Computed values

| Compound | Space group | System | Functional | Remark | Result |
|---|---|---|---|---|---|
| moly disilicide (MoSi2) | I4/mmm | isolated 1.19 nm thick (101) slab, atomic layers: 12, termination: Si on Mo (both surfaces), as-cut outer layer spacing: 0.99 Å, adsorbate: F (ordered, top surface), coverage: 7.4 atoms/nm² | PBEsol on rescaled r2SCAN geometries | - | electronic density of states D(EF) per atom of the conducting material 0.304 states/(eV atom) |
| cobalt metal (Co) | P63/mmc | B atoms randomly occupying interstitial sites, concentration of 12.0 per 100 lattice sites, magnetic moments initialized parallel | r2SCAN on PBEsol geometries | from only two cells; many defects may have changed form on relaxing; a cell changed shape, which a film might not allow; this functional tends to overestimate metals' moments | DOS at EF 0.76 states/(eV atom) |
| Cu2Al3 | P-3m1 | isolated 1.14 nm thick (10-10) slab, 10-atomic-layer slab with two Al-terminated surfaces | RPBE on rescaled r2SCAN geometries | - | DOS at EF 0.324 states/(eV atom) |
| ScAl | Pm-3m | freestanding [100]-oriented nanowire, 0.6 nm in diameter,, modeled as a periodic Al3Sc2 cell of 5 atoms | PBEsol on rescaled r2SCAN geometries | functionals differ widely on its moments | DOS at EF 1.12 states/(eV atom) |
| W | Im-3m | randomly placed Ir atoms on W sites, 3.0 per 100 lattice sites | GGA-PBEsol | - | DOS at EF 0.58 states/(eV atom) |
| AuAl2 | Fm-3m | free-standing 0.21 nm thick (110) film, 1 atomic layer | RPBE on rescaled r2SCAN geometries | - | DOS at EF 0.957 states/(eV atom) |
| ruthenium metal (Ru) | P63/mmc | random distribution of Ge on the Ru sublattice, 3.1 for every 100 atomic sites of the perfect crystal | r2SCAN on PBEsol geometries | - | DOS at EF 0.77 states/(eV atom) |
| aluminium (Al) | Fm-3m | random distribution of I on the Al sublattice, 2.9 for every 100 atomic sites of the perfect crystal | GGA-PBEsol | many defects may have changed form on relaxing; a cell changed shape, which a film might not allow | DOS at EF 0.43 states/(eV atom) |
| Ni2Al3 | P-3m1 | free-standing 2.84 nm thick (10-10) film, 25 atomic layers, both faces Al-terminated | RPBE on rescaled r2SCAN geometries | - | DOS at EF 0.293 states/(eV atom) |
| niobium monophosphide (NbP) | I41md | isolated 0.67 nm thick (100) slab, 4 atomic planes, ordered array of 2.6 O adatoms per nm² on the upper surface | RPBE on rescaled r2SCAN geometries | functionals differ widely on its moments | electronic density of states D(EF) per atom of the conducting material 0.510 states/(eV atom) |
| Ta | Im-3m | randomly placed Mo atoms on Ta sites, 3.0 per 100 lattice sites | r2SCAN on PBEsol geometries | - | DOS at EF 1.2 states/(eV atom) |
| triniobium aluminide (Nb3Al) | Pm-3n | isolated 0.64 nm thick (110) slab, 7 atomic layers, Nb termination top and bottom, bulk-truncated d12(Nb–Al) = 0.92 Å | PBEsol + non-self-consistent spin-orbit coupling on rescaled r2SCAN geometries | - | DOS at EF 0.888 states/(eV atom) |
| diplatinum silicide (Pt2Si) | I4/mmm | freestanding [100]-oriented nanowire, 0.77 nm in diameter,, modeled as a periodic Pt8Si4 cell of 12 atoms | PBEsol + non-self-consistent spin-orbit coupling on rescaled r2SCAN geometries | - | DOS at EF 0.926 states/(eV atom) |
| a-Ru60Al15C25 | - | amorphized by a melt-quench cycle | GGA-PBEsol | some light atoms bonded to each other; not fully relaxed; a learned potential made the glass | DOS at EF 0.70 states/(eV atom) |
| dinickel silicide (Ni2Si) | Pnma | freestanding [010]-oriented nanowire, 1.05 nm in diameter,, modeled as a periodic Ni20Si10 cell of 30 atoms | RPBE on rescaled r2SCAN geometries | functionals differ widely on its moments; its moments gain little, and may vanish with more k-points | DOS at EF 0.719 states/(eV atom) |
| nickel monoaluminide (NiAl) | Pm-3m | random distribution of Mo on the Ni sublattice, Ni-site fraction 6%, overall site fraction 2.8/100 | r2SCAN on PBEsol geometries | - | DOS at EF 0.42 states/(eV atom) |